single Ca atom on free-standing graphene with a divacancy co-doped by N and O alternating over its 4 rim sites by RPBE on r²SCAN+rVV10 geometries (remark: the same calculation in r2SCAN+rVV10 missed its lab check) -> binding energy at the most stable site, relative to the free atom (positive = bound) 3.08 eV, penetration transition-state energy vs. free atom -1.75 eV, most favorable site energy, adatom on the perfect sheet as reference -2.72 eV, transition-state energy for passing through the sheet, relative to an adatom on the pristine sheet -1.40 eV
one Cd atom on free-standing pristine monolayer 1T-SnS2 by RPBE on r²SCAN+rVV10 geometries (remark: the same calculation in r2SCAN+rVV10 missed its lab check; may not be converged; a lower state that displaces an atom of the sheet isn't counted) -> binding energy at the most stable site, relative to the free atom (positive = bound) -0.62 eV
single Cs atom on a pristine 2D InSe sheet, one monolayer thick and freestanding by HSE06+rVV10 on r²SCAN+rVV10 geometries (remark: the same calculation in r2SCAN+rVV10 missed its lab check; may not be converged) -> binding energy at the most stable site, relative to the free atom (positive = bound) 1.81 eV, penetration transition-state energy vs. free atom 1.18 eV
NiSi (space group Pnma), As-H pair (As on Si's site and interstitial H), MnP type structure, 96-site supercell, 2.15 Å apart, sharing 2 host neighbours, H beside 3 Ni and 1 Si by PBEsol on rescaled r²SCAN geometries (remark: not checked against measurements) -> binding energy (positive for attraction) -0.131 eV
Ru (space group P6$_3$/mmc), Al-P pair (Al on Ru's site and P on Ru's site), 96 atoms in the defect-free supercell by PBEsol on rescaled r²SCAN geometries (remark: the same calculation in r2SCAN missed its lab check on indium's pairs in Cu and Ag; the interaction reaches far, so further shells and periodic images may matter) -> E$_{bind}$ for the most energetically favourable geometry found (positive if bound) 0.143 eV
Ir (space group Fm$\bar{3}$m), Cu-N pair (Cu on Ir's site and interstitial N), 108-site cell, d$_{pair}$ = 4.25 Å, 1 host neighbor in common, CN(N–Ir) = 4 by r²SCAN (remark: not checked against measurements) -> binding energy (positive for attraction) 0.074 eV
one Sc atom on free-standing monolayer GaS with one S vacancy in the upper face by RPBE on r²SCAN+rVV10 geometries (remark: the same calculation in r2SCAN+rVV10 missed its lab check; a lower state that displaces an atom of the sheet isn't counted) -> binding energy at the most stable site, relative to the free atom (positive = bound) 3.02 eV, most favorable site energy, adatom on the perfect sheet as reference -2.23 eV
one zirconium atom on free-standing monolayer 1H-MoTe$_2$ with oxygen in place of one tellurium of the upper face by r²SCAN+rVV10 (remark: this method missed its lab check; at its deepest site the atom has taken the place of one Mo, which it pushed off) -> binding energy at the most stable site, relative to the free atom (positive = bound) 6.29 eV, energy relative to bulk Zr at its deepest site -0.34 eV, most favorable site energy, adatom on the perfect sheet as reference -4.05 eV
Co (space group Fm$\bar{3}$m), C-N pair (interstitial C and interstitial N), supercell of 108 sites, pair distance 3.70 Å, 1 shared host neighbour, C with 6 and N with 6 neighbouring Co by PBEsol on rescaled r²SCAN geometries (remark: not checked against measurements) -> binding energy (positive for attraction) -0.187 eV
one Cs atom on free-standing monolayer 1H-MoSe2 with a vacancy of one Mo and three of its Se neighbours (cut from the upper face) by RPBE on r²SCAN+rVV10 geometries (remark: the same calculation in r2SCAN+rVV10 missed its lab check) -> binding energy at the most stable site, relative to the free atom (positive = bound) 2.20 eV, penetration transition-state energy vs. free atom 2.03 eV, most favorable site energy, adatom on the perfect sheet as reference -1.19 eV, transition-state energy for passing through the sheet, relative to an adatom on the pristine sheet 3.03 eV
single Al atom on freestanding pristine monolayer 1T-PtSe$_2$ by r²SCAN+rVV10 (remark: this method missed its lab check; may not be converged; at its deepest site the atom has taken the place of one Pt, which it pushed off) -> binding energy at the most stable site, relative to the free atom (positive = bound) 4.18 eV, energy relative to bulk Al at its deepest site -0.45 eV
Mo (space group Im-3m), W-C pair (W on Mo's site and interstitial C), 108-site supercell, 3.54 Å apart, sharing 2 host neighbours, C beside 6 Mo by RPBE on rescaled r²SCAN geometries (remark: not checked against measurements) -> binding energy (positive for attraction) -0.005 eV
RuAl (space group Pm$\bar{3}$m), Ti-N pair (Ti on Al's site and interstitial N), CsCl structure, 108-atom host supercell by r²SCAN (remark: not checked against measurements) -> E$_{bind}$ for the most energetically favourable geometry found (positive if bound) 0.360 eV
one Re atom on free-standing monolayer 1H-MoS2 with Nb in place of one Mo by rev-vdW-DF2 on r²SCAN+rVV10 geometries (remark: the same calculation in r2SCAN+rVV10 missed its lab check; a lower state that displaces an atom of the sheet isn't counted) -> binding energy at the most stable site, relative to the free atom (positive = bound) 3.97 eV, most favorable site energy, adatom on the perfect sheet as reference -2.10 eV
isolated Sr atom on defective free-standing ML 1T-TiS$_2$ (one V_S, upper S sublayer) by r²SCAN+rVV10 (remark: this method missed its lab check) -> binding energy at the most stable site, relative to the free atom (positive = bound) 4.75 eV, penetration transition-state energy vs. free atom -1.43 eV, energy relative to bulk Sr at its deepest site -2.77 eV, saddle-point energy for Sr permeation through the sheet, relative to bulk Sr 0.55 eV, most favorable site energy, adatom on the perfect sheet as reference 0.24 eV, transition-state energy for passing through the sheet, relative to an adatom on the pristine sheet 3.56 eV
Cu (space group Fm-3m), Ni-P pair (Ni on Cu's site and P on Cu's site), 108-site supercell, 2.29 Å apart, on lattice sites 2.53 Å apart, sharing 4 host neighbours by PBEsol on rescaled r²SCAN geometries (remark: the same calculation in r2SCAN missed its lab check on indium's pairs in Cu and Ag) -> binding energy (positive for attraction) 0.147 eV